Simulation summary

Within HSE06, a random alloy of B0.625Al0.375N in P63/mmc (remark: The cell didn't keep the structure that is given, since its atoms lie 0.38 Å (rms) from their sites, so its values are those of a distorted form) is found to have a computed VBM–CBM gap of 4.4 eV.